First-principles data

Calculations on a neutral Si vacancy (next to 4 Si) in SnGeSi14 (I-4m2) (32-atom cell) with GGA-PBEsol yield an average nearest-neighbor outward relaxation at the defect site of -0.210 angstrom and a largest atomic shift in the host crystal of 0.467 angstrom.